First-principles data

formula  symmetry  theory  spin moment per Cr atom [μB]
hexagonal CrH  P63/mmc  PBE0  3.08